Computed values

We ran HSE on BaIn2Se4 (space group Fddd) and found that its ΔE_f is -1.21 eV atom⁻¹.

We ran r²SCAN on CaTmIn6 (space group P4/mmm) and found that its ΔE_f is -0.44 eV atom⁻¹.

We ran r²SCAN+rVV10 on LiIn2S3Br (space group R-3m, No. 166) and found that its ΔE_f is -1.02 eV atom⁻¹.

When NaYNiWO6 (space group P2_1, No. 4) is calculated with r²SCAN, the ΔE_f is -2.54 eV atom⁻¹.

When Rh2AuSn4 (space group C2/m, No. 12) is calculated with r²SCAN, the ΔE_f is -0.34 eV atom⁻¹.

When Ca6TiO8 (space group Fm-3m, No. 225) is calculated with HSE, the ΔE_f is -3.09 eV atom⁻¹.

We ran r²SCAN+U on Na2Ni3O5 (space group C2/m, No. 12) and found that its ΔE_f is -1.30 eV atom⁻¹.

When PbDy2Te4 (space group Pnma, No. 62) is calculated with r²SCAN+rVV10, the ΔE_f is -1.30 eV atom⁻¹.

We ran r²SCAN on Zr2Co2Ga (space group P4/mbm, No. 127) and found that its ΔE_f is -0.37 eV atom⁻¹.

We ran r²SCAN on Y6Pd2Zn (space group Immm, No. 71) and found that its ΔE_f is -0.49 eV atom⁻¹.

When Ag3TeS (space group P-1, No. 2) is calculated with r²SCAN+rVV10, the ΔE_f is -0.03 eV atom⁻¹.

We ran r²SCAN on Ca2CrNbO6 (space group P2_1/c, No. 14) and found that its ΔE_f is -3.08 eV atom⁻¹.

We ran r²SCAN on Ni8Si (space group I4/mmm, No. 139) and found that its ΔE_f is -0.17 eV atom⁻¹.

When Nb3O (space group R-3c, No. 167) is calculated with r²SCAN, the ΔE_f is -0.97 eV atom⁻¹.

We ran r²SCAN on Zr4Fe2N (space group Fd-3m, No. 227) and found that its ΔE_f is -0.62 eV atom⁻¹.

When Co6H (space group P-31m, No. 162) is calculated with r²SCAN, the ΔE_f is 0.04 eV atom⁻¹.

We ran optB86b-vdW on HfTaSe (space group P4/nmm, No. 129) and found that its ΔE_f is -0.77 eV atom⁻¹.

We ran r²SCAN on SmInO3 (space group Pnma, No. 62) and found that its ΔE_f is -2.79 eV atom⁻¹.

We ran HSE on Ca6ThO8 (space group Fm-3m, No. 225) and found that its ΔE_f is -3.06 eV atom⁻¹.

When Ba2Cd3Bi4 (space group Cmce, No. 64) is calculated with r²SCAN+rVV10, the ΔE_f is -0.60 eV atom⁻¹.

We ran HSE on MnSiO3 (space group C2/c) and found that its ΔE_f is -2.56 eV atom⁻¹. Experimentally, MnSiO3 (rhodonite, P-1) has a formation enthalpy of -315.6 kcal/mol (298 K).

We ran r²SCAN+rVV10 on PbGe3Se4 (space group Pm, No. 6) and found that its ΔE_f is -0.30 eV atom⁻¹.

When Be7TlSn8As16 (space group I-4, No. 82) is calculated with r²SCAN, the ΔE_f is -0.19 eV atom⁻¹.

When Er2OS2 (space group P2_1/c, No. 14) is calculated with HSE, the ΔE_f is -2.86 eV atom⁻¹.